Simulation summary

Cd₂Ni in #123; r²SCAN; computed electronic band gap: 0.00 eV